Computed values

According to DFT-LDA, neutral antisite germanium on the zinc sublattice (GeZn) in Rh2ZnGe (space group Fm-3m, no. 225) (32-atom supercell) has a density of states within about 0.4 eV of the Fermi level of 0.557 states/eV per atom.
At the SCAN+rVV10 level, ordered SnS0.5Te0.5 (space group Pmc21, no. 26) shows a volume of 29 Å³ per atom.
At the r2SCAN+rVV10 level, AgPS (100) (space group Pnma, no. 62) (5.9-Å-thick slab) shows an electron affinity of 4.6 eV.
According to BEEF-vdW, a tin substitutional on manganese (SnMn) in Ca3MnNiO6 (space group R-3c, no. 167) (1-in-4 replacement) (remark: not the ground state) has a net spin moment of the cell of 17 μB and a largest spin moment on one atom of 2.691 μB.
At the r2SCAN meta-GGA level, a neutral Pt vacancy in PtNi2Si3 (space group R3m) (24-atom cell) shows a mean outward shift of the defect site's first shell of neighbours of -0.045 Å and a largest shift of a host atom of 0.136 Å.
At the r2SCAN meta-GGA level, SrPd2SiAs (space group I4mm, no. 107) shows a lattice constant a of 4.320 Å and a lattice constant c of 10.18 Å.
According to HSE06+D3(BJ), a sheet of BiGaSnTe (space group R3m) (1 layer) (remark: doubtful) has an ionization energy of 4.4 eV.
At the MACE-MPA-0 (machine-learned potential) level, TiTa2NbMo4 (space group R-3m, no. 166) shows a bulk modulus of 224 GPa.
At the r2SCAN meta-GGA level, K8Na3Tl13 (space group R-3m, no. 166) shows a formation energy of -0.2 eV per atom.
At the DFT (PBEsol) level, PuNi5 (space group P6/mmm, no. 191) shows a lattice constant a of 4.804 Å and a lattice constant c of 3.896 Å. In experiments on PuNi5 (P6/mmm), a = 4.861, c = 3.982 Å (CaZn5 type, Ni-rich).
According to HISS, Mg substituting for Ir in NbIr3 (space group Pm-3m) (1 in 24) has a density of states within about 0.4 eV of the Fermi level of 0.232 states/eV per atom.
At the r2SCAN meta-GGA level, Pd3Au13 (space group Amm2) shows a lattice constant a of 8.299 Å, a lattice constant b of 7.874 Å and a lattice constant c of 8.325 Å.
At the r2SCAN meta-GGA level, SrSbS2I (space group P21/m, no. 11) shows an electron effective mass of 0.35 electron masses.
At the HSE06 hybrid DFT level, a tellurium substitutional on tin (TeSn) in antiperovskite Ca3SnO (1-in-7 replacement) (remark: doubtful: it includes the strain energy of another functional's geometry) shows a substitution energy of 0.6 eV.
According to r2SCAN+D3(BJ)-ATM, a neutral Ge vacancy in Rb2GeCl4Br2 (space group I4/mmm) (36-atom cell, from the pure elements) (remark: doubtful: it includes the strain energy of another functional's geometry) has a formation energy of 6.9 eV.
According to GAM, a zinc substitutional on nickel (ZnNi) in NiCuSn2 (space group Pmma, no. 51) (1-in-8 replacement) (remark: doubtful: it includes the strain energy of another functional's geometry) has a substitution energy of 0.4 eV.